formula & case & theory & remark & result \\
\hline
amorphous In-Zn-O with In:Zn = 1:3 & Zn atom (bonded to 4 O; 3.47 Å from the defect) at an O vacancy (charge +2; the missing O was bonded to 2 In and 2 Zn; nearest metals In at 1.6 Å, Zn at 2.8 Å, In at 2.8 Å, Zn at 3.2 Å and Zn at 3.2 Å) & LAK on r2SCAN geometries & such values missed their lab check; a learned potential made the glass; includes a lasting rearrangement of the glass & ⁶⁷Zn NMR quadrupolar coupling parameter C_Q 9.2 MHz \\
amorphous In-Ga-Zn-O (In:Ga:Zn = 1:1:4) & Zn atom (bonded to 4 O and 1 H; to 4 O without the defect; 2.04 Å from the defect) at an O vacancy holding one H (charge -1; as H on metal; the missing O was bonded to 1 In and 3 Zn; nearest metals Ga at 1.5 Å, In at 1.8 Å, Zn at 2.5 Å, Zn at 2.6 Å and Zn at 3.3 Å) & DFT-r2SCAN & such values missed their lab check; a learned potential made the glass; metals trap two of the electrons, and in HSE06 such forms are almost never as stable as charge +1 & ⁶⁷Zn NMR quadrupolar coupling parameter C_Q 19.5 MHz; η (EFG) 0.25 \\
amorphous In-Ga-Zn-O (In:Ga:Zn = 2:2:1) & Zn atom (bonded to 5 O at 1.94 to 2.08 Å), pristine, quenched model 7 & r2SCAN with semicore states & such values missed their lab check; a learned potential made the glass & ⁶⁷Zn NMR quadrupolar coupling parameter C_Q 19.6 MHz \\
am-InGaZnO$_{4}$ & Zn atom (bonded to 4 O; to 5 O without the defect; 2.41 Å from the defect) at interstitial H (charge -1; as a hydroxyl; nearest metals Zn at 2.4 Å, Zn at 2.4 Å, Zn at 2.4 Å, Zn at 2.9 Å and Zn at 3.0 Å) & HSE06 on r2SCAN geometries & such values missed their lab check; a learned potential made the glass; metals trap two of the electrons, and in HSE06 such forms are almost never as stable as charge +1; includes a lasting rearrangement of the glass; the sign means little, as η is near 1 & ⁶⁷Zn NMR quadrupolar coupling parameter C_Q -16.8 MHz \\
amorphous In-Ga-Zn-O (In:Ga:Zn = 4:2:3) & Zn atom (bonded to 4 O; 3.42 Å from the defect) at interstitial H (charge -1; as a hydroxyl; nearest metals In at 2.4 Å, In at 2.5 Å, Ga at 2.9 Å, Ga at 2.9 Å and In at 3.1 Å) & DFT-r2SCAN & such values missed their lab check; a learned potential made the glass; it may ionize in a larger cell; metals trap two of the electrons, and in HSE06 such forms are almost never as stable as charge +1; includes a lasting rearrangement of the glass; the sign means little, as η is near 1 & ⁶⁷Zn NMR quadrupolar coupling parameter C_Q -25.8 MHz; η (EFG) 0.94 \\
amorphous In-Ga-Zn-O (In:Ga:Zn = 1:3:2) & Zn atom (bonded to 4 O; to 5 O without the defect; 2.74 Å from the defect) at an O vacancy (charge 0; the missing O was bonded to 1 In, 1 Ga and 2 Zn; nearest metals Ga at 1.4 Å, Zn at 1.4 Å, In at 2.5 Å, Zn at 2.7 Å and Zn at 3.4 Å) & DFT-r2SCAN & such values missed their lab check; a learned potential made the glass & ⁶⁷Zn NMR quadrupolar coupling parameter C_Q 27.5 MHz; η (EFG) 0.42 \\
amorphous In-Ga-Zn-O (In:Ga:Zn = 5:1:6) & Zn atom (bonded to 5 O; 3.89 Å from the defect) at an O vacancy holding two H (charge +2; as one H on metal and a hydroxyl; the missing O was bonded to 2 In and 1 Ga; nearest metals Ga at 1.7 Å, In at 2.1 Å, Zn at 3.2 Å, In at 3.3 Å and Zn at 3.4 Å) & HSE06 on r2SCAN geometries & such values missed their lab check; a learned potential made the glass & ⁶⁷Zn NMR quadrupolar coupling parameter C_Q 15.5 MHz \\
amorphous In-Ga-Zn oxide (In:Ga:Zn = 2:3:1) & Zn atom (bonded to 4 O at 1.92 to 2.22 Å), defect-free, quenched sample 2 & DFT-r2SCAN & such values missed their lab check; a learned potential made the glass & ⁶⁷Zn NMR quadrupolar coupling parameter C_Q 32.7 MHz; η (EFG) 0.26 \\